Calculated properties

| Compound | Symmetry | Case | Theory | Remark | Result |
|---|---|---|---|---|---|
| tantalum metal | Im-3m, no. 229 | diffusion of interstitial He, highest-energy TS for 3D migration, He neighbors: 3 Ta | DFT-r2SCAN | - | partial charge on helium from Bader analysis -0.22 e; V_Bader(He) 3.9 Å³ |
| gas-phase silylation reaction Sn(N(CH3)2)4 + SiH4 → Sn(N(CH3)2)3(SiH3) + HN(CH3)2 | - | - | transition-state theory with Eckart tunneling on PW6B95-D3(BJ)//ωB97X-D3(BJ) | not checked against measurements | log₁₀[k_∞(100 °C)/(cm³ molec⁻¹ s⁻¹)] -27.9; log₁₀[k_∞(200 °C)/(cm³ molec⁻¹ s⁻¹)] -24.5; log₁₀[k_∞(300 °C)/(cm³ molec⁻¹ s⁻¹)] -22.3; log₁₀[k_∞(400 °C)/(cm³ molec⁻¹ s⁻¹)] -20.7 |
| an Al vacancy near the interface of SiO2 on the polar faces of Al0.25Ga0.75N | - | 3.9 Å into the Al0.25Ga0.75N from interface 2, the N face, (000-1), of Al0.25Ga0.75N against SiO2, at a site bonded to 4 N | TASK | one site in one model; not converged with the cell's size; the same calculation in HSE06 missed its lab check | effective U for charge state -1 -0.11 eV |
| Sn at the Cu(001)/TiN(001) coincidence interface | - | one solute per 0.83 nm² of interface, lattice-matched at 13:9 surface cells with a 33.7° twist, mismatch strain of 1.5% and 1.5% taken up by TiN | DFT-PBEsol | the same calculation in r2SCAN missed its lab check; an idealized interface, with no sites tried inside the TiN | Rice-Wang embrittlement energy per solute atom, signed negative for embrittlers and positive for cohesion enhancers, solute ending up on the TiN fracture surface 1.05 eV |
| adsorbed COOH on Rh(211) (cyclopentadienyl precoverage 1.7 nm⁻²) | - | simulation cell of 1.78 nm² in the surface plane | optB88-vdW//rev-vdW-DF2 | the same calculation in rev-vdW-DF2 missed its lab check on clean surfaces; the search may have missed a lower arrangement of the layer | ΔE_f (vs. H2O(g), CH4(g), H2(g)) 0.78 eV |
| homogeneous gas reaction in which IrCl(CO)3 oxidatively adds CH4 to afford IrH(CH3)Cl(CO)3 | - | - | transition-state theory with Eckart tunneling on PW6B95-D3(BJ)//ωB97X-D3(BJ) | the same calculation in ωB97M-V missed its lab check on rates; may be far slower at low pressure | log₁₀[k_∞(100 °C)/(cm³ molec⁻¹ s⁻¹)] -34.7; log₁₀[k_∞(200 °C)/(cm³ molec⁻¹ s⁻¹)] -30.1; log₁₀[k_∞(300 °C)/(cm³ molec⁻¹ s⁻¹)] -27.0; log₁₀[k_∞(400 °C)/(cm³ molec⁻¹ s⁻¹)] -24.8 |
| amorphous In-Ga-Zn oxide (In:Ga:Zn = 4:2:3) | - | In atom (bonded to 5 O and 1 H; to 5 O without the defect; 2.01 Å from the defect) at interstitial H (charge -1; as H on metal; nearest metals Zn at 1.6 Å, In at 2.0 Å, Zn at 2.7 Å, Zn at 2.8 Å and Zn at 3.1 Å) | LAK on r²SCAN geometries | such values missed their lab check, which had only other elements; a learned potential made the glass; usually not the lowest form at this charge; includes a lasting rearrangement of the glass | nuclear quadrupole interaction constant C_Q(¹¹⁵In) -123 MHz |
| exchange reaction Ta(CH3)2F3(g) + Al(CH3)3(g) → Ta(CH3)3F2(g) + Al(CH3)2F(g) | - | - | ωB97X-D3(BJ) | - | ΔS of reaction at 1 bar and 298 K 5.1 J/(mol K); ΔZPE_rxn 0.0 kJ/mol |
| gaseous Sb(SiH3)3 | - | name: tris(silyl)antimony | binary-encounter-Bethe (BEB) theory on G0W0 levels//ωB97X-D3(BJ) | not checked against measurements | electron-impact total ionization cross section (TICS) at 70 eV 19.3 Å²; electron-impact total ionization cross section (TICS) at 100 eV 17.5 Å²; electron-impact total ionization cross section (TICS) at 200 eV 12.6 Å²; electron-impact total ionization cross section (TICS) at 500 eV 6.84 Å²; electron-impact total ionization cross section (TICS) at 1000 eV 4.01 Å² |
| H_i near the a-SiO2/1L-MoS2 interface | - | 5.1 Å deep in the amorphous SiO2 measured from interface #2, number of bonds: 1 to O for charge +1 e, 1 to Si for charge -1 e | HSE06+D3(BJ) | one site in one model; one charge is only metastable; its depth differs with its charge; this method missed its lab check | E(+1/0) − E_v, 1L-MoS2 2.45 eV; E_C − ε(+1/0) for monolayer MoS2 -0.33 eV; +1/0 CTL referenced to the VBM of amorphous SiO2 5.20 eV; (+1/0) charge transition level below the CBM of amorphous SiO2 2.28 eV |
| ferroelectric orthorhombic hafnia | - | F_O–Sr_Hf complex, most favourable atomic arrangement for each defect charge | DD-r²SCAN | not checked against measurements | relaxation volume of the defect with charge -3, electron chemical potential at the VBM 16.3 Å³; relaxation volume at charge -3, Fermi level at the bottom of the conduction band 10.8 Å³; strain derivative of the defect formation energy, dE_f/dε, for biaxial tension in the (001) plane, q = -3, E_F at the VBM -234 meV/%; dE^f/dε under [100] uniaxial tension, charge state -3, E_F = E_V -28 meV/% |
| wurtzite GaN with Ca on 8.33% of the cation sites and Si on 8.33% of the cation sites | - | (0001) film at 0% biaxial strain, one quasi-random Ga40Ca4Si4N48 cell | r²SCAN+rVV10 | - | V per cation 23.12 Å³; c/a axial ratio 1.628; average internal cell parameter u, in units of c 0.3769; in-plane film stress, averaged over the two in-plane directions (tensile > 0) 0.0 GPa |